At the DFT (r2SCAN) level, ordered Hf0.5Zr0.5Si (space group Pmn2_1) shows a CIELAB lightness L* of 75, an a* value of 2, a CIE b* of 5 and a C* (CIELAB color) of 6.
According to DFT (r2SCAN), ordered CaPd2Sn0.5Ge1.5 (space group P-4m2) has a bulk modulus K of 97 GPa.